First-principles data

Formula; Functional; Remark; Result; expt.
film of cubic ZnTe(110) on cubic CdSe(110); DFT-HSE06; -; band offset VBM(film) − VBM(substrate) 0.89 eV; the interface of ZnTe with CdSe: valence band offset = 0.7 eV (ZnTe's edge is the higher, derived from conduction offset and gaps)
film of hexagonal CdS(0001)A on rhombohedral MoS2(0001); r²SCAN+rVV10 with HSE06 band edges; -; "band offset VBM(film) − VBM(substrate) -0.15 eV; band offset CBM(film) − CBM(substrate) 0.63 eV"; -
R-3m CuGaO2(01-12) on C2/m Ga2O3(100); r²SCAN+rVV10 with HSE06 band edges; -; "band offset VBM(film) − VBM(substrate) 2.49 eV; band offset CBM(film) − CBM(substrate) 0.76 eV"; -
film of tetragonal Sr4As2O(001) on orthorhombic Na2PtO2(010); r²SCAN+rVV10 with HSE06 band edges; -; "band offset VBM(film) − VBM(substrate) 1.09 eV; band offset CBM(film) − CBM(substrate) -0.35 eV"; -
film of tetragonal ZnSnP2(100) on tetragonal Si3Ge(110) [diamond structure (100)]; r²SCAN+rVV10 with dielectric-dependent hybrid r²SCAN band edges; not checked against measurements; "band offset VBM(film) − VBM(substrate) -0.73 eV; band offset CBM(film) − CBM(substrate) 0.25 eV"; -
film of monoclinic Cu2SiS3(010) on monoclinic Lu2WO6(001); r²SCAN+rVV10 with HSE06 band edges; -; "band offset VBM(film) − VBM(substrate) 2.95 eV; band offset CBM(film) − CBM(substrate) 0.71 eV"; -
film of tetragonal AlInP2(112) [zincblende (110)] on monoclinic MgGeO3(010); r²SCAN+rVV10 with HSE06 band edges; -; "band offset VBM(film) − VBM(substrate) 2.18 eV; band offset CBM(film) − CBM(substrate) -0.22 eV"; -
film of InSe(0001) [P-6m2] on cubic BaZrO3(100); r²SCAN+rVV10 with HSE06 band edges; -; "band offset VBM(film) − VBM(substrate) 0.64 eV; band offset CBM(film) − CBM(substrate) -2.93 eV"; -
film of monoclinic La2SiO5(10-1) on orthorhombic Cu2CdSiS4(010); r²SCAN+rVV10 with HSE06 band edges; -; "band offset VBM(film) − VBM(substrate) -1.69 eV; band offset CBM(film) − CBM(substrate) 2.19 eV"; -
film of orthorhombic LaInO3(001) on cubic PtAs2(110); r²SCAN+rVV10 with HSE06 band edges; -; band offset VBM(film) − VBM(substrate) -1.85 eV; -
film of cubic ScAuSn(110) on orthorhombic Sb2S3(100); r²SCAN+rVV10 with HSE06 band edges; -; "band offset VBM(film) − VBM(substrate) 0.99 eV; band offset CBM(film) − CBM(substrate) -0.64 eV"; -
Cmcm Sr2Ta2O7(010) on Pnma YScO3(001); r²SCAN+rVV10 with HSE06 band edges; -; "band offset VBM(film) − VBM(substrate) -1.93 eV; band offset CBM(film) − CBM(substrate) -3.87 eV"; -
film of tetragonal AgAlTe2(110) on cubic ZnTe(110); DFT-HSE06; not checked against measurements; "band offset VBM(film) − VBM(substrate) 0.02 eV; band offset CBM(film) − CBM(substrate) -0.05 eV"; -
film of hexagonal WS2(0001) on tetragonal HfO2(101); r²SCAN+rVV10 with HSE06 band edges; -; "band offset VBM(film) − VBM(substrate) 2.89 eV; band offset CBM(film) − CBM(substrate) -1.91 eV"; -
film of rhombohedral KDyS2(0001) on cubic SiC2N4(100); r²SCAN+rVV10 with HSE06 band edges; 4f levels left out; "band offset VBM(film) − VBM(substrate) 3.18 eV; band offset CBM(film) − CBM(substrate) 0.78 eV"; -
P4/nmm BaHI(001) on R-3c MgCO3(10-14); r²SCAN+rVV10 with HSE06 band edges; -; "band offset VBM(film) − VBM(substrate) 2.39 eV; band offset CBM(film) − CBM(substrate) -1.27 eV"; -
film of tetragonal AgGaTe2(101) on tetragonal AgInSe2(101), fit 2; r²SCAN+rVV10 with dielectric-dependent hybrid r²SCAN band edges; not checked against measurements; "band offset VBM(film) − VBM(substrate) 0.64 eV; band offset CBM(film) − CBM(substrate) 0.75 eV"; -
film of tetragonal AgAlTe2(101) on tetragonal CdSnAs2(101), fit 2; r²SCAN+rVV10 with dielectric-dependent hybrid r²SCAN band edges; this method missed its lab check; "band offset VBM(film) − VBM(substrate) -0.74 eV; band offset CBM(film) − CBM(substrate) 1.36 eV"; -
film of trigonal PtS2(0001) on cubic ZnAl2S4(111); r²SCAN+rVV10 with HSE06 band edges; -; "band offset VBM(film) − VBM(substrate) -0.02 eV; band offset CBM(film) − CBM(substrate) -2.24 eV"; -
P6322 BaAl2O4(10-10) on Pnnm FeAs2(010); r²SCAN+rVV10 with HSE06 band edges; -; "band offset VBM(film) − VBM(substrate) -2.26 eV; band offset CBM(film) − CBM(substrate) 2.05 eV"; -
film of cubic KHgF3(110) on orthorhombic Zn2SnO4(100) [spinel (110)]; r²SCAN+rVV10 with HSE06 band edges; -; "band offset VBM(film) − VBM(substrate) 0.37 eV; band offset CBM(film) − CBM(substrate) -0.28 eV"; -
P3221 SiO2(10-10) on R-3c TeO3(01-12); r²SCAN+rVV10 with HSE06 band edges; -; "band offset VBM(film) − VBM(substrate) 0.12 eV; band offset CBM(film) − CBM(substrate) 4.84 eV"; -
film of tetragonal GeO2(100) on hexagonal BaAgP(10-10); r²SCAN+rVV10 with HSE06 band edges; -; "band offset VBM(film) − VBM(substrate) -3.69 eV; band offset CBM(film) − CBM(substrate) -0.68 eV"; -
film of tetragonal CdGeAs2(101) on tetragonal ZnSnAs2(101), fit 2; r²SCAN+rVV10 with HSE06 band edges; not checked against measurements; "band offset VBM(film) − VBM(substrate) -0.01 eV; band offset CBM(film) − CBM(substrate) -0.20 eV"; -
P42/nmc HfO2(001) on Pm-3m CsPbF3(100); r²SCAN+rVV10 with HSE06 band edges; -; band offset VBM(film) − VBM(substrate) -1.18 eV; -
film of trigonal Te(10-10) on cubic Si(100); r²SCAN+rVV10 with HSE06 band edges; -; "band offset VBM(film) − VBM(substrate) 0.42 eV; band offset CBM(film) − CBM(substrate) -0.29 eV"; -
film of rhombohedral NaScO2(0001) on cubic SnF3(111); r²SCAN+rVV10 with HSE06 band edges; -; "band offset VBM(film) − VBM(substrate) 0.88 eV; band offset CBM(film) − CBM(substrate) 2.70 eV"; -
R-3m Th3N4(0001) on R-3m Al4C3(0001); r²SCAN+rVV10 with HSE06 band edges; -; "band offset VBM(film) − VBM(substrate) -0.26 eV; band offset CBM(film) − CBM(substrate) -0.17 eV"; -
film of tetragonal AgAlS2(101) on tetragonal MgGeP2(101), fit 2; DFT-HSE06; this method missed its lab check; "band offset VBM(film) − VBM(substrate) -0.36 eV; band offset CBM(film) − CBM(substrate) 0.75 eV"; -
film of tetragonal Cu2CdSnTe4(101) on tetragonal HfO2(101); r²SCAN+rVV10 with HSE06 band edges; -; "band offset VBM(film) − VBM(substrate) 3.55 eV; band offset CBM(film) − CBM(substrate) -2.24 eV"; -
P21/c ZrO2(11-1) on F-43m InSb(100); r²SCAN+rVV10 with HSE06 band edges; -; "band offset VBM(film) − VBM(substrate) -4.16 eV; band offset CBM(film) − CBM(substrate) 0.96 eV"; -
Pnma BaCO3(101) on R-3 CaPdF6(01-12); r²SCAN+rVV10 with HSE06 band edges; -; "band offset VBM(film) − VBM(substrate) 2.25 eV; band offset CBM(film) − CBM(substrate) 4.08 eV"; -